First-principles data

We ran SCAN on cubic LaMg2 (Fd-3m) and found that its density of electronic states g(E) within roughly 0.2 eV on either side of the Fermi level is 0.799 states/eV per atom.